First-principles data

ZnRuGa (Pmmm, orthorhombic), fixed MgRuGa cell
functional: HSE06 hybrid DFT
calculated band gap: 0.0 eV

AgCNTe (Pnnm)
functional: r2SCAN meta-GGA
cell volume per atom: 26 Å³/atom

HfTiSi2S8 (I-4m2, tetragonal), uniaxial strain ∥ [100]: -2.25%
functional: r2SCAN meta-GGA
ε(0): 18

Sb4O4SeS (Pm)
functional: r2SCAN+D4
E_form: -0.9 eV/atom

VGeO4 (I-4, tetragonal), uniaxial strain ∥ [001]: -2%
functional: r2SCAN meta-GGA
largest on-site spin moment: 0.797 μ_B
energy relative to the unstrained structure: 0.922 meV atom⁻¹
uniaxial stress σ (positive in tension): -0.804 GPa

Sn2Ge3Si3 (Amm2, orthorhombic)
functional: DFT (PBEsol)
cell volume per atom: 24 Å³/atom

Zn2SeCl2 (P-3m1), on the lattice of Zn2SCl2
functional: HSE06+D3
calculated band gap: 1.4 eV

TaMoVCrC2 (P4mm, tetragonal), uniaxial strain ∥ [110]: -1%
functional: HSE06 hybrid DFT
remark: without LO-TO splitting
top zone-centre optical mode: 723 cm⁻¹